Calculated properties

Formula & Symmetry & Case & Method & Remark & Result \\
\hline
Fe4Pt5Ni & P4/mmm & Zn substituting for Fe (site 2 of 2), 12.5% Zn & PBEsol & - & density of states within about 0.4 eV of the Fermi energy 0.970 states/eV per atom; spin polarization near the Fermi level -31.20 %; total magnetization of the cell 24.65 Bohr magnetons; largest local spin magnetic moment μ$_{spin}$ 3.077 Bohr magnetons \\
Zr$_{5}$Sn$_{3}$C & P6$_{3}$/mcm & neutral zirconium monovacancy (17-fold site), 36-atom cell & r2SCAN & doubtful: the average over energy may be far from the value at the Fermi level itself, and can even change the other way & density of states within about 0.4 eV of the Fermi energy 0.542 states/eV per atom \\
TaSn$_{3}$S$_{4}$Se$_{4}$ & P2/m & - & rVV10 & - & density of states within about 0.4 eV of the Fermi energy 0.214 states/eV per atom \\
Ba$_{6}$Mg$_{5}$Ag & Cmmm & - & r2SCAN+SOC & - & density of states within about 0.4 eV of the Fermi energy 0.919 states/eV per atom \\
ordered Hf$_{0.25}$Zr$_{0.5}$Ti$_{0.25}$Si$_{2}$ & Amm2 & neutral hafnium antisite on the zirconium site, 36-atom cell & rMS-RPBEl & - & density of states within about 0.4 eV of the Fermi energy 0.267 states/eV per atom \\
marcasite-type RuN$_{2}$ & - & substitutional nickel impurity at the ruthenium site, 1 in 8 & r2SCAN+rVV10 & - & density of states within about 0.4 eV of the Fermi energy 0.384 states/eV per atom \\
Zr$_{3}$NiAuCuAl$_{3}$ & P3 & neutral aluminum monovacancy, 27-atom cell & HSE06 & - & density of states within about 0.4 eV of the Fermi energy 0.440 states/eV per atom \\
GeSb$_{3}$Se$_{6}$ & P1 & substitutional indium impurity at the antimony site (site 2 of 3), 1 in 9 & r2SCAN+D3(BJ) & doubtful: the cells may differ in a second way, such as a distortion that only some of them made, so their differences needn't come from the stated change & density of states within about 0.4 eV of the Fermi energy 0.168 states/eV per atom \\
Cr2GaC MAX phase & P63/mmc & - & TM & - & density of states within about 0.4 eV of the Fermi energy 0.873 states/eV per atom \\
Hf$_{2}$Zn$_{2}$Ga & P4/mbm & substitutional tin impurity at the gallium site, 1 in 6 & AM05 & - & density of states within about 0.4 eV of the Fermi energy 0.478 states/eV per atom \\
TaSn$_{2}$PtSe$_{8}$ & P3m1 & - & r2SCAN+rVV10 & - & density of states within about 0.4 eV of the Fermi energy 0.199 states/eV per atom \\
CaZnSi & P63/mmc & neutral Si vacancy, 54-atom cell & PBEsol & - & density of states within about 0.4 eV of the Fermi energy 0.328 states/eV per atom \\